DFT results

Compound, Symmetry, Functional, Volume [Å³/atom]
Sr4SbTe2Cl, I4/mmm, SevenNet-0 (machine-learned potential), 37.0
TaMoAs4, P2/m, MACE-MPA-0 (machine-learned potential), 17.7